Simulation summary

cobalt germanide Co5Ge2 (P63cm); r²SCAN; E_form 0.02 eV per atom